| formula | system | method | minimum Ir–Ir bond length [Å] | length of the longest iridium–iridium bond [Å] | Ir–C(ads) bond length [Å] |
|---|---|---|---|---|---|
| bare (111)-oriented iridium surface | surface Ir atom (bonded to 9 Ir, and to 2 C of the adsorbate; 0.2 Å above the adsorbate-free surface's top heavy atom) beside intact adsorbed acetylacetone (enol), surface coverage 0.98 nm⁻² | r2SCAN+rVV10 | 2.67 | 2.87 | 2.17 |